Calculated properties

According to hybrid DFT (HSE06), an ordinary Si–Si bond with additional H in the vicinity of the interface of SiO2 with (001) silicon (model 2) (1.9 Å from interface 1 on the Si side) (remark: one site in one model; not checked against measurements) has an energy required to remove the H atom to a free neutral atom at fixed defect charge +1 of 3.46 eV, a hydrogen binding energy referenced to the free atom for a Fermi level at the silicon valence band edge (positive when bound) of 2.13 eV, a binding energy relative to an isolated H atom with the Fermi level at Si midgap (positive = bound) of 1.56 eV and a H detachment energy to a free atom (electron chemical potential at the Si conduction band bottom, positive if bound) of 1.62 eV.
At the hybrid DFT (HSE06) level, an O vacancy with added H near the interface of amorphous HfO2 on amorphous InGaZnO4 (2.4 Å into the amorphous InGaZnO4 from interface 1) (remark: one site in one model; includes a wider rearrangement of the stack; not checked against measurements) shows an energy required to remove the H atom to a free neutral atom at fixed defect charge +1 of 2.66 eV.
At the HISS level, an O dangling bond (backed by three Hf) with added H near the interface of amorphous HfO2 on monolayer MoS2 (distance from interface 1 into the amorphous HfO2: 2.0 Å) (remark: one site in one model; a lower structure may be missing; not checked against measurements) shows a binding energy (positive if bound) relative to a free H atom (Fermi level at mid-gap of monolayer MoS2) of 4.06 eV and a binding energy (positive if bound) relative to a free H atom (Fermi level at the CBM of monolayer MoS2) of 2.99 eV.
At the DFT (r2SCAN) level, substitutional N on the Si site with added H near the Al2O3/Si(001) interface (depth 3.5 Å in the Si, upper (001) face against Al2O3, interface 1) (remark: one site in one model; includes a wider rearrangement of the stack; the passivant doesn't stay bonded at the defect; not checked against measurements) shows a hydrogen binding energy referenced to the free atom for a Fermi level at the silicon valence band edge (positive when bound) of 2.75 eV.
At the hybrid DFT (HSE06) level, an N dangling bond (backed by two Si) with added H near the interface of nitrided SiO2 on Si0.75Ge0.25(110) strained to Si (z = 0.2 Å into Si0.75Ge0.25, with z = 0 at interface 2) (remark: one site in one model; the defect moves or rebonds away from this site; a lower structure may be missing; this method missed its lab check) shows an energy required to remove the H atom to a free neutral atom at fixed defect charge 0 of 3.44 eV, an energy released on binding a free H atom when EF lies at the top of the Si0.75Ge0.25 valence band of 3.08 eV, an Eb vs. free H atom (EF = Ev + Eg/2 in Si0.75Ge0.25, > 0 if bound) of 3.44 eV and an Eb vs. free H atom (EF = Ec of Si0.75Ge0.25, > 0 if bound) of 3.44 eV.
At the hybrid DFT (HSE06) level, Sn on Ga's site with added H near the interface of amorphous SiO2 on amorphous InGaZnO4 (6.3 Å into the amorphous InGaZnO4 from interface 1) (remark: one site in one model; an unsure charge correction; not checked against measurements) shows an energy required to remove the H atom to a free atom, with the Fermi level at the VBM of amorphous InGaZnO4 of 5.39 eV, a dissociation energy for release of a free H atom, EF at midgap of a-InGaZnO4 of 4.08 eV and an energy required to remove the H atom to a free atom, with the Fermi level at the CBM of amorphous InGaZnO4 of 2.77 eV.
At the HISS level, defect complex of Al_In and H near the interface of amorphous HfO2 on amorphous In2O3 (distance from interface 1 into the amorphous In2O3: 6.7 Å) (remark: one site in one model; not checked against measurements) shows an energy required to remove the H atom to a free atom, with the Fermi level at the VBM of amorphous In2O3 of 6.10 eV, a dissociation energy for release of a free H atom, EF at midgap of a-In2O3 of 4.62 eV and an energy required to remove the H atom to a free atom, with the Fermi level at the CBM of amorphous In2O3 of 3.14 eV.
According to hybrid DFT (HSE06), V_In with added H near the a-HfO2/a-In3GaZn2O8 interface (distance from interface 1 into the amorphous In3GaZn2O8: 3.2 Å) (remark: one site in one model; not checked against measurements) has an energy required to remove the H atom to a free neutral atom at fixed defect charge -1 of 3.99 eV, an energy required to remove the H atom to a free neutral atom at fixed defect charge -2 of 5.07 eV, a dissociation energy for release of a free H atom, EF at midgap of a-In3GaZn2O8 of 4.63 eV and an energy required to remove the H atom to a free atom, with the Fermi level at the CBM of amorphous In3GaZn2O8 of 4.18 eV.
At the DFT (r2SCAN) level, H added to a threefold-coordinated C atom (bonded to three Si) near the interface of SiO2 with the polar surfaces of 4H-SiC (0.9 Å from the SiO2/4H-SiC(000-1) C-face interface (interface 2), on the 4H-SiC side) (remark: one site in one model; a lower structure may be missing; the same calculation in HSE06 missed its lab check) shows an energy required to remove the H atom to a free neutral atom at fixed defect charge 0 of 4.41 eV, a binding energy with respect to free atomic hydrogen (positive when bound) for EF at the valence band edge of 4H-SiC of 4.41 eV, an Eb vs. free H atom (EF = Ev + Eg/2 in 4H-SiC, > 0 if bound) of 4.41 eV and a H removal energy referenced to the free atom at EF = Ev + Eg of 4H-SiC (positive if bound) of 3.26 eV.
At the hybrid DFT (HSE06) level, V_O with added H near the a-HfO2/a-SiO2 interface (distance from interface 1 into the amorphous HfO2: 0.3 Å) (remark: one site in one model; a lower structure may be missing; the passivant doesn't stay bonded at the defect; includes a wider rearrangement of the stack; not checked against measurements) shows an energy required to remove the H atom to a free neutral atom at fixed defect charge +2 of -0.36 eV and an energy required to remove the H atom to a free atom, with the Fermi level at the VBM of amorphous HfO2 of 5.02 eV.
At the HISS level, V_O with added H near the a-Al2O3/a-InGaZnO4 interface (distance from interface 1 into the amorphous Al2O3: 5.1 Å) (remark: one site in one model; a nearby site is lower; a lower state of another sort isn't counted; a lower structure may be missing; not checked against measurements) shows an energy required to remove the H atom to a free atom, with the Fermi level at the CBM of amorphous InGaZnO4 of 3.33 eV.
According to hybrid DFT (HSE06), V_O with added H near the a-HfO2/a-InGaZn4O7 interface (distance from interface 2 into the amorphous InGaZn4O7: 0.9 Å) (remark: one site in one model; a nearby site is lower; a lower state of another sort isn't counted; a lower structure may be missing; the passivant doesn't stay bonded at the defect; includes a wider rearrangement of the stack; not checked against measurements) has an energy required to remove the H atom to a free neutral atom at fixed defect charge +2 of 5.10 eV and a dissociation energy for release of a free H atom, EF at midgap of a-InGaZn4O7 of 5.10 eV.
According to DFT (r2SCAN), an O vacancy with added H near the interface of SiO2 on the polar faces of GaN (a-SiO2/GaN(0001) Ga-face, interface 1, 0.7 Å into the a-SiO2) (remark: one site in one model; includes a wider rearrangement of the stack; not checked against measurements) has an energy required to remove the H atom to a free neutral atom at fixed defect charge -1 of 3.40 eV and an Eb vs. free H atom (EF = Ec of GaN, > 0 if bound) of 3.11 eV.
According to DFT (r2SCAN), a Si dangling bond (backed by two Si and one O) with added H near the interface of HfO2/SiO2 on Si(001) (model 2) (0.6 Å above the lower Si(001)/SiO2 interface, in the Si, interface 4) (remark: one site in one model; a lower structure may be missing; the same calculation in HSE06 missed its lab check) has an energy required to remove the H atom to a free neutral atom at fixed defect charge 0 of 3.66 eV, a hydrogen binding energy referenced to the free atom for a Fermi level at the silicon valence band edge (positive when bound) of 3.66 eV, a binding energy relative to an isolated H atom with the Fermi level at Si midgap (positive = bound) of 3.66 eV and a H detachment energy to a free atom (electron chemical potential at the Si conduction band bottom, positive if bound) of 3.66 eV.
According to DFT (r2SCAN), an N dangling bond (backed by two Si) with added H near the interface of Si3N4 on Si(001) (0.4 Å into the amorphous Si3N4 from interface 1) (remark: one site in one model; the defect moves or rebonds away from this site; a lower structure may be missing; not checked against measurements) has an energy required to remove the H atom to a free neutral atom at fixed defect charge 0 of 3.26 eV, a hydrogen binding energy referenced to the free atom for a Fermi level at the silicon valence band edge (positive when bound) of 3.26 eV, a binding energy relative to an isolated H atom with the Fermi level at Si midgap (positive = bound) of 3.22 eV and a H detachment energy to a free atom (electron chemical potential at the Si conduction band bottom, positive if bound) of 2.84 eV.
At the HISS level, V_O with added H near the a-Al2O3/a-InGa3Zn2O8 interface (distance from interface 1 into the amorphous InGa3Zn2O8: 2.6 Å) (remark: one site in one model; the passivant doesn't stay bonded at the defect; not checked against measurements) shows an energy required to remove the H atom to a free neutral atom at fixed defect charge +1 of 3.24 eV and an energy required to remove the H atom to a free atom, with the Fermi level at the CBM of amorphous InGa3Zn2O8 of 2.05 eV.